Computed values

PBEsol gives tetragonal Na2HgSI (space group P4/mmm, no. 123) (remark: doubtful: it includes the strain energy of another functional's geometry) an energy of mixing ΔE_mix (reference states: Na3SI and Hg3SI, both in space group Pm-3m) of -67.42 meV/atom.